Relaxed structures from a DFT study of the Si adatom on Si-terminated C11b MoSi2(101)

They can include metastable forms and reference structures, such as a clean host or a free molecule. Learned potentials proposed many of the starting structures, and made any amorphous part.

A slab (Mo24Si57), relaxed in r2SCAN with the first 32 atoms held:
81
Lattice="6.4036 -8.4484 0 6.4036 8.4484 0 0 0 24" pbc="T T F"
Si 3.202 -2.382 6.5
Si 6.404 -2.382 6.5
Si 9.605 -2.382 6.5
Si 1.601 1.842 6.5
Si 4.803 1.842 6.5
Si 8.004 1.842 6.5
Si 11.206 1.842 6.5
Si 6.404 6.066 6.5
Si 4.803 -4.223 7.476
Si 8.004 -4.223 7.476
Si 0 0.001 7.476
Si 3.202 0.001 7.476
Si 6.404 0.001 7.476
Si 9.605 0.001 7.476
Si 4.803 4.225 7.476
Si 8.004 4.225 7.476
Mo 6.404 -6.022 8.47
Mo 1.601 -1.797 8.47
Mo 4.803 -1.797 8.47
Mo 8.004 -1.797 8.47
Mo 11.206 -1.797 8.47
Mo 3.202 2.427 8.47
Mo 6.404 2.427 8.47
Mo 9.605 2.427 8.47
Si 3.202 -3.596 9.463
Si 6.404 -3.596 9.463
Si 9.605 -3.596 9.463
Si 1.601 0.628 9.463
Si 4.803 0.628 9.463
Si 8.004 0.628 9.463
Si 11.206 0.629 9.463
Si 6.404 4.853 9.463
Si 4.798 -5.417 10.435
Si 8.004 -5.416 10.428
Si 3.199 -1.193 10.437
Si 6.406 -1.191 10.43
Si 9.603 -1.191 10.43
Si 4.807 3.031 10.435
Si 8.004 3.031 10.439
Si 6.406 7.256 10.437
Mo 6.403 -7.226 11.418
Mo 4.801 -3 11.42
Mo 8.005 -3 11.413
Mo 3.202 1.222 11.419
Mo 6.405 1.226 11.415
Mo 9.604 1.226 11.415
Mo 4.805 5.448 11.42
Mo 8.005 5.453 11.432
Si 6.395 -4.796 12.429
Si 4.814 -0.577 12.421
Si 8.004 -0.577 12.436
Si 11.194 -0.577 12.421
Si 3.211 3.652 12.429
Si 6.406 3.652 12.445
Si 9.604 3.652 12.445
Si 1.601 -0.578 12.451
Si 3.2 -2.394 13.449
Si 6.41 -2.405 13.408
Si 9.599 -2.405 13.408
Si 1.601 1.838 13.367
Si 4.803 1.819 13.426
Si 8.004 1.825 13.42
Si 11.206 1.819 13.426
Si 6.405 6.055 13.449
Mo 4.805 -4.174 14.337
Mo 8.005 -4.176 14.323
Mo 6.397 0.054 14.323
Mo 9.612 0.054 14.323
Mo 4.8 4.275 14.337
Mo 8.004 4.279 14.348
Mo 6.406 -8.393 14.351
Mo 3.2 0.055 14.351
Si 6.413 -5.91 15.228
Si 4.869 -1.74 15.229
Si 8.004 -1.704 15.23
Si 11.14 -1.74 15.229
Si 3.193 2.539 15.229
Si 6.406 2.503 15.235
Si 9.603 2.503 15.236
Si 1.601 -1.746 15.345
Si 1.601 0.738 16.18

A slab (Mo24Si57), relaxed in r2SCAN with the first 32 atoms held:
81
Lattice="6.4036 -8.4484 0 6.4036 8.4484 0 0 0 24" pbc="T T F"
Si 3.202 -2.382 6.5
Si 6.404 -2.382 6.5
Si 9.605 -2.382 6.5
Si 1.601 1.842 6.5
Si 4.803 1.842 6.5
Si 8.004 1.842 6.5
Si 11.206 1.842 6.5
Si 6.404 6.066 6.5
Si 4.803 -4.223 7.476
Si 8.004 -4.223 7.476
Si 0 0.001 7.476
Si 3.202 0.001 7.476
Si 6.404 0.001 7.476
Si 9.605 0.001 7.476
Si 4.803 4.225 7.476
Si 8.004 4.225 7.476
Mo 6.404 -6.022 8.47
Mo 1.601 -1.797 8.47
Mo 4.803 -1.797 8.47
Mo 8.004 -1.797 8.47
Mo 11.206 -1.797 8.47
Mo 3.202 2.427 8.47
Mo 6.404 2.427 8.47
Mo 9.605 2.427 8.47
Si 3.202 -3.596 9.463
Si 6.404 -3.596 9.463
Si 9.605 -3.596 9.463
Si 1.601 0.628 9.463
Si 4.803 0.628 9.463
Si 8.004 0.628 9.463
Si 11.206 0.629 9.463
Si 6.404 4.853 9.463
Si 4.8 -5.415 10.43
Si 8.007 -5.417 10.437
Si 3.202 -1.193 10.439
Si 6.399 -1.193 10.435
Si 9.605 -1.192 10.428
Si 4.8 3.032 10.437
Si 8.007 3.033 10.43
Si 6.408 7.256 10.435
Mo 6.406 -7.224 11.42
Mo 4.801 -2.998 11.415
Mo 8.004 -3.002 11.418
Mo 3.202 1.229 11.432
Mo 6.402 1.224 11.42
Mo 9.605 1.224 11.413
Mo 4.803 5.447 11.418
Mo 8.006 5.45 11.415
Si 6.392 -4.801 12.421
Si 1.603 -0.571 12.445
Si 4.801 -0.572 12.445
Si 7.995 -0.572 12.429
Si 11.215 -0.572 12.429
Si 6.415 3.647 12.421
Si 9.605 3.648 12.436
Si 3.202 3.646 12.451
Si 3.202 -2.398 13.42
Si 6.403 -2.405 13.426
Si 9.605 -2.386 13.367
Si 1.602 1.831 13.449
Si 4.801 1.831 13.449
Si 8.011 1.819 13.408
Si 11.2 1.819 13.407
Si 6.404 6.043 13.426
Mo 6.401 -8.397 14.337
Mo 4.809 -4.17 14.323
Mo 9.605 0.048 14.323
Mo 3.202 0.055 14.347
Mo 6.406 0.051 14.337
Mo 7.998 4.279 14.323
Mo 8.006 -4.168 14.351
Mo 4.801 4.28 14.351
Si 6.338 -5.963 15.229
Si 1.603 -1.721 15.235
Si 4.801 -1.721 15.236
Si 8.013 -1.686 15.228
Si 11.197 -1.686 15.228
Si 6.469 2.485 15.229
Si 9.605 2.521 15.23
Si 3.202 2.48 15.346
Si 9.605 -3.485 16.182

A slab (Mo24Si57), relaxed in r2SCAN with the first 32 atoms held:
81
Lattice="6.4036 -8.4484 0 6.4036 8.4484 0 0 0 24" pbc="T T F"
Si 3.202 -2.382 6.5
Si 6.404 -2.382 6.5
Si 9.605 -2.382 6.5
Si 1.601 1.842 6.5
Si 4.803 1.842 6.5
Si 8.004 1.842 6.5
Si 11.206 1.842 6.5
Si 6.404 6.066 6.5
Si 4.803 -4.223 7.476
Si 8.004 -4.223 7.476
Si 0 0.001 7.476
Si 3.202 0.001 7.476
Si 6.404 0.001 7.476
Si 9.605 0.001 7.476
Si 4.803 4.225 7.476
Si 8.004 4.225 7.476
Mo 6.404 -6.022 8.47
Mo 1.601 -1.797 8.47
Mo 4.803 -1.797 8.47
Mo 8.004 -1.797 8.47
Mo 11.206 -1.797 8.47
Mo 3.202 2.427 8.47
Mo 6.404 2.427 8.47
Mo 9.605 2.427 8.47
Si 3.202 -3.596 9.463
Si 6.404 -3.596 9.463
Si 9.605 -3.596 9.463
Si 1.601 0.628 9.463
Si 4.803 0.628 9.463
Si 8.004 0.628 9.463
Si 11.206 0.629 9.463
Si 6.404 4.853 9.463
Si 4.798 -5.417 10.435
Si 8.004 -5.416 10.428
Si 3.199 -1.193 10.437
Si 6.406 -1.191 10.43
Si 9.603 -1.191 10.43
Si 4.807 3.031 10.435
Si 8.004 3.031 10.439
Si 6.406 7.256 10.437
Mo 6.403 -7.226 11.418
Mo 4.8 -3 11.42
Mo 8.004 -3 11.413
Mo 3.202 1.222 11.418
Mo 6.405 1.226 11.415
Mo 9.604 1.226 11.415
Mo 4.804 5.448 11.42
Mo 8.004 5.453 11.432
Si 6.394 -4.796 12.429
Si 4.814 -0.577 12.421
Si 8.004 -0.576 12.436
Si 11.194 -0.577 12.421
Si 3.21 3.652 12.429
Si 6.405 3.652 12.445
Si 9.603 3.652 12.445
Si 1.601 -0.578 12.451
Si 3.2 -2.393 13.449
Si 6.409 -2.405 13.407
Si 9.599 -2.405 13.407
Si 1.601 1.838 13.367
Si 4.802 1.819 13.426
Si 8.004 1.826 13.42
Si 11.206 1.819 13.426
Si 6.405 6.055 13.449
Mo 4.805 -4.173 14.337
Mo 8.004 -4.176 14.323
Mo 6.397 0.054 14.323
Mo 9.611 0.054 14.323
Mo 4.8 4.275 14.337
Mo 8.004 4.279 14.347
Mo 6.405 -8.393 14.351
Mo 3.2 0.055 14.351
Si 6.413 -5.91 15.228
Si 4.868 -1.739 15.229
Si 8.004 -1.704 15.23
Si 11.14 -1.739 15.229
Si 3.192 2.538 15.228
Si 6.405 2.503 15.236
Si 9.603 2.503 15.235
Si 1.601 -1.744 15.346
Si 1.6 0.737 16.182
